When monoclinic AlGaIn2O6 (Cm) is calculated with DFT (PBE) (remark: doubtful: it includes the strain energy of another functional's geometry), the formation enthalpy is -1.82 eV atom⁻¹.